When a pair made of Al on the Si site and C on the Si site in 4H-SiC (4H polytype, charge 0, spin 1/2, on the quasi-cubic site of Si and the quasi-cubic site of Si, about C1 symmetry, nucleus: C with 4 Si at 1.88 to 1.90 Å, 2.99 Å from the atom with the most spin) is calculated with PBEsol on HSE06 geometries, the ¹³C isotropic hyperfine parameter a_iso is 5.47 MHz, the dipolar ¹³C hyperfine coupling constant T (A∥ = a_iso + 2T) is 7.08 MHz and the Voronoi atomic spin population ρ is 0.064 electrons.

We ran r²SCAN on HSE06 geometries on Co on C's site in C (Fd-3m) (charge 0, spin 1/2, about C2v symmetry, nucleus: C with 4 C at 1.52 to 1.55 Å, 3.91 Å from the atom with the most spin, mean of 2 alike) (remark: in a test radical the isotropic part was over 25% off the all-electron value) and found that its ¹³C isotropic hyperfine parameter a_iso is 27.7 MHz and its dipolar ¹³C hyperfine coupling constant T (A∥ = a_iso + 2T) is 3.17 MHz.